First-principles data

With r²SCAN, we obtain for rhombohedral Na2LaTlI6 (R3) (at 1 GPa) a relative volume variation of -6.147 %.

With r²SCAN, we obtain for trigonal GeSi5C5Sn (P3m1) (at 20 GPa) a relative volume variation of -9.366 %.

With HSE, we obtain for rhombohedral MgCd4Se2Te3 (R3m) (at 4 GPa) a relative volume variation of -7.606 %.

Calculations on Hf2Pt2Se7Te (P3m1) (at 2 GPa) with r2SCAN+rVV10 yield a relative volume variation of -5.835 %.

Calculations on tetragonal Au2AgZn (P4/mmm) (at 8 GPa) with r²SCAN yield a relative volume variation of -5.193 %.

Calculations on tetragonal VRu2Zn (P4/mmm) (at 16 GPa) with r²SCAN yield a relative volume variation of -5.694 %.

Calculations on h-BN (P63/mmc) (at 4 GPa) with r2SCAN+rVV10 yield a relative volume variation of -7.111 %.

With r²SCAN, we obtain for tetragonal Ti4IrAg (P4/mmm) (at 4 GPa) a relative volume variation of -2.558 %.

Calculations on rhombohedral ordered MgSe0.5Te0.5 (R-3m) (at 2 GPa) with r²SCAN yield a relative volume variation of -3.193 %.

Calculations on rhombohedral Al4BAs3Sb2 (R3m) (at 2 GPa) with r²SCAN yield a relative volume variation of -2.741 %.

Calculations on hexagonal InFeO3 (at 12 GPa) with r²SCAN (remark: not the ground state) yield a relative volume variation of -5.594 %.

Calculations on tetragonal Sr2CdO3 (I4/mmm) (at 8 GPa) with GGA-PBEsol yield a relative volume variation of -6.577 %.

With HSE, we obtain for trigonal LaYCN2O2 (P3m1) (at 15 GPa) a relative volume variation of -9.865 %.

Calculations on Cs2YbCl4 (I4/mmm) (at 1.5 GPa) with HSE yield a relative volume variation of -6.840 %.

Calculations on tetragonal V2Co3 (I4/mmm) (at 4 GPa) with r²SCAN yield a relative volume variation of -1.767 %.

Calculations on tetragonal Pb4S2SeTe (I-4m2) (at 1 GPa) with HSE yield a relative volume variation of -1.892 %.

Calculations on wurtzite CdSe (P6_3mc) (at 4 GPa) with r²SCAN yield a relative volume variation of -6.402 %.

Calculations on Zn2SnPbSb4 (I-4) (at 1.5 GPa) with r²SCAN yield a relative volume variation of -3.053 %.

Calculations on trigonal As2O3 (P31c) (at 5 GPa) with r²SCAN yield a relative volume variation of -16.09 %.

With HSE06+D3, we obtain for HfS2 (R-3m) (at 1.5 GPa) a relative volume variation of -5.397 %.

Calculations on MgZn4SSe4 (R3m) (at 1.5 GPa) with r²SCAN yield a relative volume variation of -2.224 %.

Calculations on tetragonal TaVCu6Zn4 (I4/mmm) (at 10 GPa) with r²SCAN yield a relative volume variation of -5.674 %.

With r²SCAN, we obtain for tetragonal B2NP (P-4m2) (at 4 GPa) a relative volume variation of -1.615 %.

Calculations on AlB2N3 (P-4m2) (at 4.5 GPa) with HSE yield a relative volume variation of -1.360 %.

Calculations on Sc2GaN3 (I4/mmm) (at 9 GPa) with HSE yield a relative volume variation of -3.775 %.

With r²SCAN, we obtain for MgCdSSe (P3m1) (at 1 GPa) a relative volume variation of -1.743 %.

With r²SCAN, we obtain for CoPt3Al4 (R3) (at 3 GPa) a relative volume variation of -1.476 %.

With r²SCAN, we obtain for trigonal ordered Ga0.25Al0.75N (P3m1) (at 10 GPa) a relative volume variation of -4.308 %.

With r²SCAN, we obtain for trigonal MgZn5O6 (P-3m1) (at 12 GPa) a relative volume variation of -5.488 %.

With r²SCAN, we obtain for trigonal ordered Sn0.125Ge0.75Si0.125 (P3m1) (at 1.5 GPa) a relative volume variation of -2.068 %.

With r²SCAN, we obtain for trigonal Ga3AsSb2 (P3m1) (at 4 GPa) a relative volume variation of -5.854 %.

With r²SCAN, we obtain for GaAlN2 (P-4m2) (at 7.5 GPa) a relative volume variation of -3.377 %.